First-principles data

According to G₀W₀@r2SCAN, before the exciton, Ba2BiInO6 (R-3) has a computed E_g (G0W0, no excitonic correction) of 1.48 eV.